compound  space group  case  method  remark  surface energy [J/m²]
Li2SrAsH  Cmcm  (100) surface, 8.4 Å film  HSE  -  0.7
monoclinic AuAg₆Zn₂  C2/m  (001) surface, 9.5 Å thick  DFT-LDA  doubtful: it includes the strain energy of another functional's geometry  1.4